When BaH2 in P42/mnm is calculated with HSE06, the computed E_g^dir is 2.95 eV.

We ran r2SCAN+rVV10 on Cs2CoAs2 in Amm2 and found that its maximum on-site magnetic moment is 1.29 Bohr magnetons, its saturation magnetization is 0.00 T and its E(lowest non-FM order) − E(FM) is -15 meV per magnetic atom.

We ran r2SCAN on FePS in P21/c and found that its Debye velocity v_D is 5.96 km/s, its max. P-wave velocity V_P over all directions is 9.33 km/s, its minimum sound velocity over all directions is 4.69 km/s, its polycrystalline specific acoustic impedance ρv_L is 43.3 MRayl and its κ_min (Cahill, 300 K) is 1.43 W/m·K.

When Cu2Be3S4 in P-43m is calculated with PBE, the magnetic moment per atom is 0.00 μB per atom.

When KTaO3 in R-3 is calculated with r2SCAN, the magnetic moment per atom is 0.00 μB per atom.

When Eu2BeSi3 in Imm2 is calculated with r2SCAN, the average volume per atom is 19.7 Å^3/atom.

When CsMgVO4 in F-43m is calculated with r2SCAN, the ρ is 3.05 g/cm3, the E_hull (compound itself excluded from the hull) is 26 meV atom⁻¹ and the cohesive energy E_c is 5.30 eV atom⁻¹.

We ran r2SCAN on GdRe2 in P63/mmc and found that its bulk modulus is 207 GPa.